DFT results

formula; symmetry; system; theory; remark; result
LuNi2Ge2; I4/mmm, tetragonal; -; r2SCAN + SOC + Boltzmann transport; the same calculation in r2SCAN missed its lab check; "a-axis phonon-limited resistivity at 373 K 39.2 μΩ-cm; electron-phonon resistivity at 373 K along [001] 20.3 μΩ-cm; directionally averaged electron-phonon resistivity at 373 K 29.9 μΩ-cm"
clean (111) surface of iridium with adsorbed N,N-dimethyltrimethylsilylamine; -; undissociated, 0.98 molecules/nm²; r2SCAN+rVV10; -; "d_min(N_ads-Ir_surf) 2.31 Å; maximum adsorption-induced Si–N bond length change 0.111 Å; maximum adsorption-induced C–N bond length change 0.036 Å; maximum adsorption-induced Si–C bond length change -0.022 Å"
gas-phase dissociation BCl3(NHMe2)⁺ (in loosely held pieces) → BCl3⁺ + HNMe2; -; -; ωB97M-V//ωB97X-D3(BJ); not checked against measurements; energy change on dissociation at 0 K 3.57 eV
isolated neutral He–Mn atom pair; -; energies in the center-of-mass system, collision at zero impact parameter, lowest state found; scalar-relativistic ωB97M-V; not checked against measurements; "minimum interatomic separation R_min in a collision at 1 eV 1.860 Å; minimum interatomic separation R_min in a collision at 3 eV 1.404 Å; minimum interatomic separation R_min in a collision at 10 eV 1.054 Å; minimum interatomic separation R_min in a collision at 30 eV 0.795 Å; minimum interatomic separation R_min in a collision at 100 eV 0.540 Å; minimum interatomic separation R_min in a collision at 300 eV 0.3653 Å"
OH-terminated m-HfO2(-111) (terminal OH: 2.3 nm⁻², bridging OH: 2.3 nm⁻²); -; C atom (bonded to 3 H and O) of intact adsorbed Hf(MeCp)2Me(OMe), surface coverage 0.76 nm⁻²; PBEsol ΔSCF on r2SCAN+rVV10 geometries; its lab check passed, but had no case like this; C 1s core-electron binding energy (CEBE) from the adsorbate-free substrate's vacuum level on a scale anchored to one measured line 291.03 eV
hexagonal La2O3; -; Mn-for-La substitution, M_tot = 2 μ_B at q = +2, M_tot = 3 μ_B at q = +1; hybrid DFT (HSE06); "one charge is never the lowest (negative U); such energies were too low in their lab check"; "vertical luminescence energy for conduction-band electron capture, initial defect charge +2 2.12 eV; vertical defect-to-conduction-band transition energy, initial charge +1 5.13 eV"
diamond-cubic Ge; Fd-3m; Zr on Ge's site, neutral, Zr relaxed off the site, 1e20 defects/cm³; r2SCAN + T-matrix and Boltzmann transport; this method missed its lab check; "phonon heat conductivity at a temperature of 200 K 38.2 W/m-K; phonon heat conductivity at a temperature of 400 K 23.2 W/m-K; phonon heat conductivity at a temperature of 600 K 17.0 W/m-K"
Ge–O bond cleavage in GeF3-OGe(OH)3 (a cluster model of GeO2) by H2O2 in aqueous solution with the reagent's O–O bond left intact; -; extra explicit waters: 3, etchant: 1 M, mechanism: associative; r2SCAN-D4/SMD//B3LYP-D4; "this method missed its lab check; the change with temperature is unreliable"; lg(k/s⁻¹) per bond from Eyring theory at 80 °C and c(etchant) = 1 mol/L 7.1
O vacancy near the amorphous SiO2/amorphous InGaZnO4 interface (model 2); -; 2.3 Å into the amorphous InGaZnO4 from interface 1, total charge +1, reaction: H in the O vacancy → the vacancy + H on a nearby anion; DFT (r2SCAN); "one path at one site in one model; may include a change elsewhere in the stack; not checked against measurements"; barrier for the forward reaction 1.39 eV
H at an interstitial site in amorphous Ga-Zn oxide (Ga:Zn = 1:5 at. ratio); -; realization no. 6 of the 150-atom cell, electron chemical potential at the CBM, atomic reference ½H2; HSE06 (relaxed in HSE06); "a learned potential made the glass; not checked against measurements"; ΔEf(q = -1) at the lowest-energy site, with q = -1 limited to the hydride 0.66 eV
gaseous ScCp2; -; name: bis(cyclopentadienyl)scandium; binary-encounter-Bethe (BEB) theory on Hartree-Fock orbitals with an ωB97M-V threshold; "not checked against measurements; Hartree-Fock's electronic state may differ from DFT's"; "peak total electron-impact ionisation cross-section 26.0 Å²; E(σ_max) for electron-impact ionization 72 eV"
calcium substituting for aluminum at the 180-degree domain wall on (11-20) in wurtzite AlN; -; inversion domain boundary of armchair type, q = -1, areal defect density 1/(107 Å²); r2SCAN+rVV10; "not checked against measurements; uncorrected for its images' field, which can attract the wall"; "defect–domain-wall binding energy (positive = attractive) 0.045 eV; magnitude of the defect energy difference between the two domains 0.000 eV"
pseudomorphic Pd on Ir(100); -; -; r2SCAN+rVV10; -; biaxial coherency strain relative to the film's own unstrained face-centered cubic (100) plane (positive in tension) -1.5 %
an interstitial O2 molecule in amorphous In-Zn oxide (In:Zn = 1:1); -; at a site beside a void where it rests at charge -1 as a superoxide ion, with O bonded to Zn at 1.99 Å, Zn at 2.09 Å, and O bonded to Zn at 2.32 Å, In at 2.41 Å; hybrid DFT (HSE06); "a learned potential made the glass; not checked against measurements, and a related check on crystals missed; one site in one model; includes a lasting rearrangement of the glass"; E_CBM - E(−2/−1) 0.83 eV
MgNi6Ge6; P6/mmm, hexagonal; structure optimized with r2SCAN; r2SCAN + Boltzmann transport with a constant mean free path; "this method missed its lab check; so anisotropic that a polycrystal's value can lie far from the mean"; "single-band carrier concentration at 295 K from the absolute value of the mean RH 2.32 ×10²² cm⁻³; Hall mobility μH at 295 K per nanometer of mean free path 2.06 cm²/Vs"
(110)-oriented CsCl-type OsAl surface with extra OsAl lattice sites filled at random to a coverage of 0.5 monolayer; -; averaged over 2 independent structures, in-plane cell area 102 Å²; PBEsol + SOC + Boltzmann transport; "the same calculation in r2SCAN missed its lab check on pure metals; the bare face reconstructs in this cell"; "diffuse scattering fraction 1 - p (0 for specular scattering) 0.728; resistivity increase due to surface scattering times film thickness, per surface, for thick films, averaged over the direction of current flow 8.46 μΩ cm nm; thickness-normalised excess resistivity Δρ·d for one surface of a thick film, current in the [001] direction 6.89 μΩ cm nm; thickness-normalised excess resistivity Δρ·d for one surface of a thick film, current in the [1-10] direction 10.03 μΩ cm nm"
zinc-blende BP; -; W in an interstitial position; DD-RSH-CAM; "a lower state may be missing; unreliable, as a larger cell changes the relaxation energy greatly; this method missed its lab check on levels"; average vibrational quantum for electron capture by a centre of charge +1 29 meV
niobium at the Σ9 (221)[1-10] symmetric tilt grain boundary in bcc molybdenum; -; on a Mo site at a distance of 1.1 Å from the grain boundary plane, 1 solute atom per 0.89 nm² of boundary; DFT (r2SCAN); this method missed its lab check; segregation energy relative to a substitutional site in bulk Mo (negative = favorable segregation) -0.12 eV
gaseous WH; -; name: tungsten monohydride; ωB97M-V//ωB97X-D3(BJ); -; "positive-ion energy change on relaxing from the neutral's geometry -0.01 eV; energy change of the anion on relaxation from the neutral geometry 0.00 eV"
wurtzite Al0.67Sc0.33N(0001) film sandwiched between two Pt(111) electrodes under short-circuit boundary conditions; -; thickness 12 cation planes, cation-ordered alloy (zigzag chains of the less abundant cation), fcc-Pt strained in plane to the ferroelectric, atomically sharp interfaces, monodomain; PBEsol on r2SCAN+rVV10 geometries; not checked against measurements; out-of-plane E-field in the film (negative if depolarizing) 1.1 MV/cm
Si0.5Ge0.5(100)-(2×1) with one Cl per dimer atom, after F substitution of 0.8 Cl per nm²; -; reaction Cl(surface) + HF(g) → F(surface) + HCl(g), 1.23 nm² surface cell; (RPA+rSE)@PBEsol//r2SCAN+rVV10; "r2SCAN+rVV10 missed its lab check on metals; one random arrangement of the alloy"; average reaction energy from zero to this coverage -0.24 eV
adsorbate-free Rh(111); -; O atom (bonded to H, and to 3 Rh of the surface) of intact adsorbed OH, surface coverage 1.01 nm⁻²; r2SCAN ΔSCF on r2SCAN+rVV10 geometries; not checked against measurements; "ΔEB(O 1s) relative to O bound to 2 H in H2O(g), with the adsorbate-free work function φ added to the Fermi-referenced EB -3.49 eV; initial-state O 1s binding energy shift (vs. O bound to 2 H in gaseous H2O, work function of the adsorbate-free surface added) 1.89 eV; screening contribution to the O 1s binding energy shift with respect to O bound to 2 H in gaseous H2O, with the work function of the adsorbate-free surface added -5.38 eV"
beta-Si3N4; P63/m; P on Si's site, charge 0, spin 1/2, about C1 symmetry, nucleus: P with 4 N at 1.67 to 1.81 Å, part of the defect and with the most spin; r2SCAN on HSE06 geometries; "this charge is never the stable one; the isotropic part lacks core polarization"; "³¹P Fermi contact hyperfine constant 759 MHz; axial hyperfine parameter b of phosphorus-31 (with A∥ = a + 2b) 124 MHz"
wurtzite GaN; P63mc; Al on Ga's site next to interstitial N, charge 0, spin 1/2, about C1 symmetry, nucleus: Ga with 4 N at 1.91 to 1.96 Å, 4.42 Å from the atom with the most spin; hybrid DFT (HSE06); -; "⁶⁹Ga quadrupole coupling constant 6.77 MHz; asymmetry parameter η 0.35; N↑ − N↓ in the atom's Voronoi cell 0.002 electrons; s-orbital spin population in the atom's PAW sphere 0.001 electrons; spin-up minus spin-down p occupation in the atom's PAW sphere 0.002 electrons"